Simulation summary

NbW3Mo4 [Pmmm] / r²SCAN / abs. cross section per particle volume (small sphere in water, 400–700 nm): 10 μm²/μm³ / abs. cross section per particle volume (small sphere in water, 700–1350 nm): 4.1 μm²/μm³
Nb2RuTe4 [C2/m] / r²SCAN / abs. cross section per particle volume (small sphere in water, 400–700 nm): 11 μm²/μm³ / abs. cross section per particle volume (small sphere in water, 700–1350 nm): 5.4 μm²/μm³
Fe8Co [I4/mmm] / r²SCAN / abs. cross section per particle volume (small sphere in water, 400–700 nm): 15 μm²/μm³ / abs. cross section per particle volume (small sphere in water, 700–1350 nm): 6.3 μm²/μm³
Sc5ZrAu4 [P4/mmm] / r²SCAN / abs. cross section per particle volume (small sphere in water, 400–700 nm): 26 μm²/μm³ / abs. cross section per particle volume (small sphere in water, 700–1350 nm): 6.8 μm²/μm³
Ca2Ni2Zn [C2/c] / r²SCAN / abs. cross section per particle volume (small sphere in water, 400–700 nm): 21 μm²/μm³ / abs. cross section per particle volume (small sphere in water, 700–1350 nm): 5.8 μm²/μm³
Hf3Sn [I4/mmm] / r²SCAN / abs. cross section per particle volume (small sphere in water, 400–700 nm): 14 μm²/μm³ / abs. cross section per particle volume (small sphere in water, 700–1350 nm): 5.4 μm²/μm³
Ta4CoZn [P4/mcc] / r²SCAN / abs. cross section per particle volume (small sphere in water, 400–700 nm): 13 μm²/μm³ / abs. cross section per particle volume (small sphere in water, 700–1350 nm): 4.4 μm²/μm³
CaMg2Pt2 [P4/mbm] / r²SCAN / abs. cross section per particle volume (small sphere in water, 400–700 nm): 24 μm²/μm³ / abs. cross section per particle volume (small sphere in water, 700–1350 nm): 4.6 μm²/μm³
AuBiSb [C2] / r2SCAN+rVV10 / abs. cross section per particle volume (small sphere in water, 400–700 nm): 13 μm²/μm³ / abs. cross section per particle volume (small sphere in water, 700–1350 nm): 3.2 μm²/μm³
SrIrZn2 [Cmcm] / r²SCAN / abs. cross section per particle volume (small sphere in water, 400–700 nm): 18 μm²/μm³ / abs. cross section per particle volume (small sphere in water, 700–1350 nm): 6.8 μm²/μm³
Ti2MnIr2AgAl2 [P-4m2] / r²SCAN / abs. cross section per particle volume (small sphere in water, 400–700 nm): 9.0 μm²/μm³ / abs. cross section per particle volume (small sphere in water, 700–1350 nm): 4.1 μm²/μm³
Sc5Ir4Au [P4/mmm] / r²SCAN / abs. cross section per particle volume (small sphere in water, 400–700 nm): 23 μm²/μm³ / abs. cross section per particle volume (small sphere in water, 700–1350 nm): 3.9 μm²/μm³